Formula  Case  Method  Remark  Result
(0001) surface of β-Si$_3$N$_4$ with NH$_2$ and NH coverages of 6.0 and 6.0 nm⁻²  surface N atom (bonded to 2 Si, and to Al of the adsorbate; 1.5 Å below the adsorbate-free surface's top heavy atom) beside the adsorbed product of the step N-H* + AlCl3 → N-AlCl2* + HCl, adsorbed at a surface density of 0.67 × 10¹⁴ per cm²  r2SCAN on r2SCAN+rVV10 geometries  the product may have lower forms  Bader charge on N in the ground state -2.32 e; net Bader charge of the core-ionized nitrogen atom, core-hole charge included -1.72 e
amorphous SiO2 with 4.1 OH per nm²  N atom (in a molecule with no bond to the surface; bonded to H, C and N; donating an H bond to O) of intact adsorbed 1,2,4-triazole, coverage 0.69 per nm²  r2SCAN on r2SCAN+rVV10 geometries  one small patch, and a learned potential made the glass; the surface is metastable, as it has a lower form  Bader charge on N in the ground state -0.89 e; net Bader charge of the core-ionized nitrogen atom, core-hole charge included -0.95 e; increase in the adsorbate's Bader electron population with the core hole (an overestimate of the charge transfer) 0.11
aluminum nitride (AlN)  silver-for-aluminum substitution, net charge -2 e  r²SCAN  -  mean Bader charge per atom for 4 N atoms lying 2.2 Å from the defect center -2.24 e; mean Bader charge per atom for 3 Al atoms lying 3.0 Å from the defect center 2.40 e; mean Bader charge per atom for 6 Al atoms lying 3.1 Å from the defect center 2.40 e; mean Bader charge per atom for 2 Al atoms lying 3.2 Å from the defect center 2.40 e